DFT results

MgI2 (0001) deposited on GaAs (111)B by r2SCAN+rVV10 → ideal work of separation 0.239 J m⁻², shortest film–substrate distance 2.90 Å, interface dipole (ID) -0.904 eV
TaSi2 (10-10) deposited on hexagonal BN (0001), lattice match 2 by r2SCAN+rVV10 (remark: this method failed a lab check: work of separation) → ideal work of separation 0.597 J m⁻²
Pt (111) deposited on hexagonal MoTe2 (0001), lattice match 2 by r2SCAN+rVV10 (remark: this method failed a lab check: work of separation) → ideal work of separation 1.36 J m⁻²
TiAl3 (112) deposited on hexagonal GaN (10-10), lattice match 2 by r2SCAN+rVV10 (remark: this method failed a lab check: work of separation) → ideal work of separation 2.42 J m⁻²
NaBr (100) deposited on AlInP2 (001) [zincblende (100)], lattice match 3 by r2SCAN+rVV10 → ideal work of separation 0.514 J m⁻², shortest film–substrate distance 3.00 Å, interface dipole (ID) -0.572 eV
TaC (100) deposited on MoP2 (010) by r2SCAN+rVV10 → ideal work of separation 1.45 J m⁻², shortest film–substrate distance 2.60 Å, contact potential difference Φ(film) − Φ(substrate) -1.24 eV
body-centered cubic W (110) deposited on CaF2 (111), lattice match 3 by r2SCAN+rVV10 (remark: this method failed a lab check: work of separation) → ideal work of separation 0.545 J m⁻²
ZrN (100) deposited on RbF (100) by r2SCAN+rVV10 (remark: this method failed a lab check: work of separation) → ideal work of separation 0.402 J m⁻²
Fm-3m SrSe(100) on Fm-3m Mg2Ge(110), fit 2 by r2SCAN+rVV10 → ideal work of separation 0.496 J m⁻², shortest film–substrate distance 2.79 Å, interface dipole (ID) -0.964 eV
MgCl2 (0001) deposited on Cs2TeCl6 (111) by r2SCAN+rVV10 → ideal work of separation 0.202 J m⁻², shortest film–substrate distance 3.75 Å, interface dipole (ID) 0.0742 eV
LaCu2 (0001) deposited on SrO (100), lattice match 2 by r2SCAN+rVV10 (remark: this method failed a lab check: work of separation) → ideal work of separation 1.05 J m⁻²
Pm-3m TmAu(110) on Pm-3m BaSnO3(110) by r2SCAN+rVV10 (remark: this method failed a lab check: work of separation) → ideal work of separation 3.12 J m⁻²
PbZrO3 (001) deposited on Li3TaO4 (001) by r2SCAN+rVV10 → ideal work of separation 2.24 J m⁻², shortest film–substrate distance 2.01 Å, interface dipole (ID) -0.870 eV
Er (0001) deposited on Ta2C (0001) by r2SCAN+rVV10 → ideal work of separation 3.56 J m⁻², shortest film–substrate distance 2.97 Å, contact potential difference Φ(film) − Φ(substrate) -1.68 eV
Na2S (111) deposited on Li2Te (111) by r2SCAN+rVV10 → ideal work of separation 0.731 J m⁻², shortest film–substrate distance 2.40 Å, interface dipole (ID) -0.914 eV
BaHI (001) deposited on cubic GaN (110) by r2SCAN+rVV10 → ideal work of separation 0.542 J m⁻², shortest film–substrate distance 2.82 Å, interface dipole (ID) -0.531 eV
TiGe2 (111) deposited on hexagonal ZnS (10-10) by r2SCAN+rVV10 (remark: this method failed a lab check: work of separation) → ideal work of separation 0.660 J m⁻²
LaS (100) deposited on V2GaC (0001) by r2SCAN+rVV10 → ideal work of separation 2.12 J m⁻², shortest film–substrate distance 2.46 Å, contact potential difference Φ(film) − Φ(substrate) -2.90 eV
CaMoO4 (101) deposited on monoclinic BiVO4 (11-1), lattice match 2 by r2SCAN+rVV10 → ideal work of separation 1.48 J m⁻², shortest film–substrate distance 2.42 Å, interface dipole (ID) -0.690 eV
MoB (001) deposited on SrS (100), lattice match 2 by r2SCAN+rVV10 (remark: this method failed a lab check: work of separation) → ideal work of separation 0.786 J m⁻²
PdHg (101) deposited on Nb5Ge3 (110) by r2SCAN+rVV10 → ideal work of separation 2.82 J m⁻², shortest film–substrate distance 2.40 Å, contact potential difference Φ(film) − Φ(substrate) 0.825 eV
Os(0001) on TaN-ended Ta2N(11−21) (ε-Fe2N structure) by r2SCAN+rVV10 → ideal work of separation 5.16 J m⁻², min(W_sep, 2γ_metal) 5.16 J m⁻², equilibrium contact angle 65.4 °, interfacial distance 2.18 Å
AlN (10-10) deposited on ZnSiN2 (100) by r2SCAN+rVV10 → ideal work of separation 4.65 J m⁻², shortest film–substrate distance 1.78 Å, interface dipole (ID) -0.744 eV
ferroelectric orthorhombic HfO2 (210) deposited on hexagonal GaN (11-20) by r2SCAN+rVV10 → ideal work of separation 1.65 J m⁻², shortest film–substrate distance 1.89 Å, interface dipole (ID) -0.564 eV
Mo5Si3 (110) deposited on W5Si3 (110) by r2SCAN+rVV10 → ideal work of separation 5.61 J m⁻², shortest film–substrate distance 2.51 Å, contact potential difference Φ(film) − Φ(substrate) 0.187 eV
Pt (111) deposited on Ca3VN3 (010) by r2SCAN+rVV10 (remark: this method failed a lab check: work of separation) → ideal work of separation 2.11 J m⁻²
AuSn4 (110) deposited on NaBr (100), lattice match 2 by r2SCAN+rVV10 (remark: this method failed a lab check: work of separation) → ideal work of separation 0.241 J m⁻²
P43212 Cu2S(102) on P-6m2 InSe(0001) by r2SCAN+rVV10 → ideal work of separation 0.501 J m⁻², shortest film–substrate distance 2.48 Å, interface dipole (ID) 0.583 eV
BaAg2 (112) deposited on PtIn2 (110), lattice match 2 by r2SCAN+rVV10 → ideal work of separation 1.53 J m⁻², shortest film–substrate distance 2.72 Å, contact potential difference Φ(film) − Φ(substrate) -1.66 eV
Fm-3m Au(111) on Fm-3m Cs2PtCl6(111), fit 2 by r2SCAN+rVV10 (remark: this method failed a lab check: work of separation) → ideal work of separation 0.410 J m⁻²
P-3m1 La2O2Se(0001) on R-3m RbLaO2(10-11) by r2SCAN+rVV10 → ideal work of separation 0.779 J m⁻², shortest film–substrate distance 2.33 Å, interface dipole (ID) 2.07 eV
AlAs (110) deposited on Ca2SnO4 (101) by r2SCAN+rVV10 → ideal work of separation 1.34 J m⁻², shortest film–substrate distance 1.76 Å, interface dipole (ID) 1.88 eV